We ran HSE06 on r²SCAN geometries on phosphorus-doped SiGe (F-43m) with a dopant concentration of 8.7×10²⁰ atoms/cm³ (3.7% of the silicon replaced) (periodically doped ordered alloy, neutral impurities, r2SCAN cell parameters from before doping, excluding SOC) (remark: this method missed its lab check) and found that its calculated dopant-induced band-gap change ΔEg between host-derived band edges is -0.015 eV. When Ru_6 cluster on monolayer WSe2 (minimum-energy configuration found, non-reacted with the surface) is calculated with HSE06+D3(BJ)//r²SCAN+rVV10 (remark: the same calculation in r2SCAN+rVV10 missed its lab check; rests on an intact structure that is metastable against reacting with the surface; its magnetic state differs between methods), the fragmentation energy, N → 4 + 2 atoms, both fragments adsorbed is 3.71 eV. When InAs (F-43m) with Si on 3.12% of the In sites (5.6×10²⁰ cm⁻³) (periodic array of neutral dopants, at the undoped r2SCAN+rVV10 lattice) is calculated with r²SCAN (remark: not checked against measurements; rough, as the carriers share unlike valleys), the mean lattice strain Δa/a on cell relaxation is -0.133 %, the doping-induced linear strain coefficient β (ε = βN) is -2.39 Å3 and the calculated lattice-strain component of ΔEg upon doping is 0.022 eV. When polar Pca2₁ ZrO2 containing Lu on 6.25% of cation sites together with compensating O-site vacancies on 1.56% of O sites (ε_biax = +2%, (001) film, one Zr30Lu2O63 SQS, monodomain, axes: 1 long, 3 along P (P = 0 in fluorite)) is calculated with r²SCAN (remark: not checked against measurements), the e33 is -1.90 C m⁻², the e31 is -3.02 C m⁻², the e32 is -2.04 C m⁻², the e15 is -0.55 C m⁻² and the e24 is 0.51 C m⁻².